Simulation summary

wurtzite GaN, beryllium-magnesium pair (Be(Ga)–Mg(Ga)), charge -1, spin 1/2, about C1 symmetry, nucleus: Ga with 4 N at 1.93 to 1.97 Å, 1.97 Å from the atom with the most spin; HSE06 (remark: the isotropic part lacks core polarization); smallest-magnitude principal value of the ⁶⁹Ga hyperfine tensor: -92.7 MHz; ⁶⁹Ga principal hyperfine coupling constant (second largest in magnitude): -97.6 MHz; largest-magnitude principal value of the ⁶⁹Ga hyperfine tensor: -101 MHz
beta-Ga2O3 [C2/m], Ca on Ga's site next to Hf on Ga's site, charge +1, spin 1/2, on the Ga site with 6 O at a mean 2.00 Å and the Ga site with 6 O at a mean 2.00 Å, about C1 symmetry, nucleus: Ga with 6 O at 1.94 to 2.08 Å, 4.35 Å from the atom with the most spin; HSE06 (remark: the isotropic part lacks core polarization); smallest-magnitude principal value of the ⁶⁹Ga hyperfine tensor: -7.97 MHz; ⁶⁹Ga principal hyperfine coupling constant (second largest in magnitude): -10.2 MHz; largest-magnitude principal value of the ⁶⁹Ga hyperfine tensor: -10.5 MHz
ZB GaAs, silicon-vacancy pair (Si(Ga)–v(Ga)), charge -1, spin 1/2, about C1 symmetry, nucleus: Ga with 4 As at 2.45 to 2.48 Å, 2.45 Å from the atom with the most spin; HSE06 (remark: the isotropic part lacks core polarization); smallest-magnitude principal value of the ⁶⁹Ga hyperfine tensor: -30.7 MHz; ⁶⁹Ga principal hyperfine coupling constant (second largest in magnitude): -43.7 MHz; largest-magnitude principal value of the ⁶⁹Ga hyperfine tensor: -47.0 MHz
HfZrO4 [Pc, no. 7], gallium-scandium pair (Ga(Hf)–Sc(Hf)), polar orthorhombic phase, Hf and Zr in alternate (001) planes, charge -1, spin 1/2, about C1 symmetry, nucleus: Ga with 6 O at 1.98 to 2.06 Å, part of the defect, 2.0 Å from the atom with the most spin; HSE06 (remark: this charge is never the stable one; the isotropic part lacks core polarization); smallest-magnitude principal value of the ⁶⁹Ga hyperfine tensor: -90.6 MHz; ⁶⁹Ga principal hyperfine coupling constant (second largest in magnitude): -92.8 MHz; largest-magnitude principal value of the ⁶⁹Ga hyperfine tensor: -94.1 MHz
zinc blende GaP, nitrogen-sulfur pair (N(P)–S(P)), charge 0, spin 1/2, about Cs symmetry, nucleus: Ga with 3 P at 2.34 to 2.35 Å and 1 S at 2.40 Å, 4.31 Å from the atom with the most spin; HSE06 (remark: this charge is never the stable one; the isotropic part lacks core polarization); smallest-magnitude principal value of the ⁶⁹Ga hyperfine tensor: 187 MHz; ⁶⁹Ga principal hyperfine coupling constant (second largest in magnitude): 189 MHz; largest-magnitude principal value of the ⁶⁹Ga hyperfine tensor: 211 MHz